{"formula": "a-InGaZnO4", "case": "Ga atom (bonded to 4 O; 3.95 Å from the defect) at an O vacancy (charge 0; the missing O was bonded to 2 In and 1 Ga; nearest metals Ga at 1.7 Å, In at 1.9 Å, In at 2.7 Å, In at 3.5 Å and In at 3.6 Å)", "xc": "LAK on r2SCAN geometries", "remark": "such values missed their lab check; a learned potential made the glass", "⁷¹Ga quadrupole coupling constant (C_Q) [MHz]": -12.2}